Cs2Hf(O2)F4 (C2) by hybrid DFT (HSE06) => calculated Eg (direct) 5.68 eV
HfB2O5 (P1) by DFT (r2SCAN) => calculated Eg (direct) 5.14 eV